Calculated properties

Crystal & Case & Method & Remark & Energy relative to 0.875 rock-salt MgO + 0.125 rock-salt SrO [meV per formula unit] \\
\hline
Sr-alloyed rock-salt MgO containing 2 Sr in place of Mg per 16 formula units & a single unstressed quasi-random cell & LDA & not checked against measurements & 241.1 \\